First-principles data

r2SCAN run on HfTiMoNi (space group P4mm), neutral Hf vacancy (VHf), 32-atom cell, from the pure elements finished: defect formation enthalpy ΔHf = 3.69 eV
MACE-MPA-0 (machine-learned potential) run on V6WSi (space group Pm-3), neutral V vacancy, 32-atom cell, from the pure elements finished: defect formation enthalpy ΔHf = 2.80 eV
PBEsol run on Fe5Sn (space group P-3m1), neutral Sn-on-Fe antisite (SnFe) (next to 12 Fe and 2 Sn), 36-atom cell, Sn-rich finished: defect formation enthalpy ΔHf = 1.23 eV
r2SCAN run on Zr2Ni4GaSb (space group P-3m1), neutral Ga vacancy (VGa), 32-atom cell, from the pure elements finished: defect formation enthalpy ΔHf = 3.47 eV